DFT results

When trigonal Hf₂N₂Te (P3̄m1) is calculated with r2SCAN, the bulk modulus K is 153 GPa.